DFT results

compound	space group	theory	atomic volume [Å3/atom]
FeCoLa₂O₆	C2/m	r2SCAN+U	12